DFT results

compound & system & theory & remark & enthalpy of mixing from the two-dimensional end members SnO and NiO of the same structure type [meV atom⁻¹] \\
\hline
NiSn$_{3}$O$_{4}$ & two-dimensional crystal & DFT-PBE & doubtful: the cell and its end members may not have kept one structure & -31.48 \\
NiSnO$_{2}$ & two-dimensional crystal & DFT-PBE & doubtful: the cell and its end members may not have kept one structure & -64.73 \\
Ni$_{3}$SnO$_{4}$ & two-dimensional crystal & PET-OMat-S (machine-learned potential) & doubtful: the cell and its end members may not have kept one structure & 0.422 \\